SiO$_2$ (amorphous, F coverage 4.1 nm⁻²), etch step (*O)2SiF2 + CF4(g) → (*O)SiF3 + *OCF3 (CF4 breaking the Si-O back bond; once the site has reacted with 1 HF), at the Si that starts bonded to F at 1.56, F at 1.57, O at 1.60 and O at 1.60 Å, whose 1.60 Å bond breaks, 1.45 nm² cell | r²SCAN+rVV10 (remark: one patch of a glass that a learned potential made; one site of one small amorphous model; the surface is metastable, as it has a lower form; charges from the smooth valence density) | transition-state Bader charge summed over all atoms of the incoming gas -0.02 e | total Bader charge of the gas-derived atoms in the adsorbed product state -0.25 e